Computed values

crystal & system & theory & remark & result \\
\hline
Ta on Al's site in a stack of amorphous Al2O3 between TaN(001) electrodes with 4.8 more O per nm² & 2.4 Å from the electrode's outer plane at interface 1, at a site bonded to 4 O, 8.0×10¹³ per cm² & LAK & one site in one model & Bader electron transfer from the defect to the electrode 0.97; Bader charge of the Ta atom 3.00 e \\
substitutional N on the O site in the TiN(001)/m-HfO₂(010)/TiN(001) MIM stack, O-rich by 3.7 per nm² & d = 2.1 Å from the electrode's outermost plane, interface 1, 2 Hf + 1 Ti coordination, 9.4×10¹³ cm^-2 & LAK & one site in one model & Bader electron transfer from the defect to the electrode -0.27; Bader charge of the N atom -1.68 e \\
Al on Hf's site in a stack of orthorhombic Hf0.5Zr0.5O2 between TiN(111) electrodes & 7.7 Å from the electrode's outer plane at interface 2, in the orthorhombic Hf0.5Zr0.5O2, at a site bonded to 7 O, 6.3×10¹³ per cm² & DFT (r2SCAN) & one site in one model & Bader electron transfer from the defect to the electrode 0.00; Bader charge of the Al atom 2.59 e; Al–O bond length, the shortest bond of the Al atom 1.85 angstrom \\
C on O's site in a stack of amorphous SiO2 between Mo(110) electrodes with 1.8 more O per nm² & 1.4 Å from the electrode's outer plane at interface 1, at a site bonded to 2 Mo + 1 Si, 8.9×10¹³ per cm² & DFT (r2SCAN) & one site in one model & Bader electron transfer from the defect to the electrode -0.39; C–Si bond length, the shortest bond of the C atom 1.85 angstrom; Bader charge of the C atom -1.84 e \\
interstitial O in a stack of amorphous SiO₂ sandwiched between Ru(0001) electrodes, with an excess of 1.1 O per nm² & 1.1 Å from the outermost atomic plane of the electrode at interface 2, 10.5×10¹³ cm⁻² & DFT (PBEsol) & one site in one model & Bader electron transfer from the defect to the electrode -0.81; Bader charge of the O atom -0.85 e \\
Si on Hf's site in a stack of amorphous HfO2 and amorphous SiO2 between TiN(001) electrodes with 1.7 more O per nm² & 3.4 Å from the electrode's outer plane at interface 1 (with the amorphous HfO2), in the amorphous HfO2, at a site bonded to 1 N + 6 O, 8.6×10¹³ per cm² & DFT (r2SCAN) & one site in one model & Bader electron transfer from the defect to the electrode -0.03; Si–O bond length, the shortest bond of the Si atom 1.62 angstrom; Bader charge of the Si atom 3.29 e \\
oxygen vacancy in TiN(001)/a-ZrO₂/TiN(001) stack (+5.2 O/nm²) & 3-fold Zr-coordinated site in a-ZrO₂, 3.9 Å from the electrode's outermost plane at interface 2, 8.6×10¹³ cm⁻² & DFT (r2SCAN) & one site in one model; the defect moves or rebonds away from this site; includes another atom's leaving its site & Bader electron transfer from the defect to the electrode 0.69; closest Zr-Zr approach across the vacancy 3.45 angstrom \\
O vacancy in a TiN(001)/amorphous Ta₂O₅/TiN(001) stack & d = 2.1 Å from the electrode's outermost plane, interface 2, 2 Ta + 1 Ti coordination, 8.6×10¹³ cm^-2 & hybrid DFT (HSE06) & one site in one model & Bader electron transfer from the defect to the electrode 0.41 \\
an O vacancy in a stack of monoclinic HfO2(001) between Ti3AlC(001) electrodes & 2.0 Å from the electrode's outer plane at interface 1, at a site bonded to 2 Hf + 1 Ti, 7.5×10¹³ per cm² & hybrid DFT (HSE06) & one site in one model; includes a false magnetism of the electrode & Bader electron transfer from the defect to the electrode 0.22 \\
substitutional aluminum on the hafnium site in a monoclinic HfO₂(010) capacitor with two W(110) electrodes and 5.6 extra oxygen atoms per square nanometer & interface 1, m-HfO₂ side, 3.0 Å from the electrode's surface plane, site bonded to 6 O, 9.4×10¹³ /cm² & DFT (r2SCAN) & one site in one model & Bader electron transfer from the defect to the electrode -0.41; Al–O bond length, the shortest bond of the Al atom 1.89 angstrom; Bader charge of the Al atom 2.60 e \\
O vacancy in a stack of amorphous Al₂O₃ sandwiched between Mo(110) electrodes, with an excess of 6.2 O per nm² & d = 1.2 Å from the electrode's outermost plane, interface 2, 1 Al + 3 Mo coordination, 8.9×10¹³ cm^-2 & DFT (r2SCAN) & one site in one model; unstable Bader basins & Bader electron transfer from the defect to the electrode 0.94 \\
O vacancy in a sandwich of monoclinic HfO₂(001) between TaN(001) electrodes & d = 1.9 Å from the electrode's outermost plane, interface 2, 2 Hf + 1 Ta coordination, 7.5×10¹³ cm^-2 & hybrid DFT (HSE06) & one site in one model; includes another atom's leaving its site; unstable Bader basins & Bader electron transfer from the defect to the electrode 0.95 \\
O interstitial in an O-enriched TiN(001)/a-Al₂O₃/TiN(001) stack (+5.2 O/nm²) & 1.7 Å from the outermost atomic plane of the electrode at interface 1, 8.6×10¹³ cm⁻² & DFT (PBEsol) & one site in one model; the defect moves or rebonds away from this site; includes another atom's leaving its site & Bader electron transfer from the defect to the electrode -1.47; Bader charge of the O atom -1.26 e \\
substitutional aluminum on the hafnium site in a monoclinic HfO₂(010) capacitor with two Mo(110) electrodes and 5.6 extra oxygen atoms per square nanometer & interface 1, m-HfO₂ side, 3.3 Å from the electrode's surface plane, site bonded to 7 O, 9.4×10¹³ /cm² & hybrid DFT (HSE06) & one site in one model; includes another atom's leaving its site & Bader electron transfer from the defect to the electrode -0.53; Bader charge of the Al atom 2.57 e \\
interstitial H in a stack of monoclinic HfO₂(001) sandwiched between TaC(001) electrodes & 1.9 Å from the outermost atomic plane of the electrode at interface 1, 7.5×10¹³ cm⁻² & DFT (PBEsol) & one site in one model & Bader electron transfer from the defect to the electrode -0.40; Bader charge of the H atom -0.52 e \\
H on O's site in a stack of amorphous HfO2 between Pt(111) electrodes & 1.9 Å from the electrode's outer plane at interface 1, at a site bonded to 2 Hf + 1 Pt, 9.9×10¹³ per cm² & hybrid DFT (HSE06) & one site in one model; the defect moves or rebonds away from this site; run without spin & Bader electron transfer from the defect to the electrode 1.41; Bader charge of the H atom 0.55 e \\